r²SCAN run on Ta4SiB4 (Immm) finished: density = 12.93 g/cm³, energy above competing phases = 171 meV/atom, cohesive energy = 7.43 eV/atom, states at Fermi level = 0.41 per eV per atom
r²SCAN run on tetragonal SrAl2Si3S10 (P4/mcc, #124) finished: density = 2.20 g/cm³, energy above competing phases = 30 meV/atom, cohesive energy = 4.43 eV/atom